We ran BLYP on titanite (TiCaSiO5) (space group #15) and found that its elastic constant C33 is 231 GPa, its elastic constant C44 is 56.6 GPa and its elastic constant C66 is 71.0 GPa.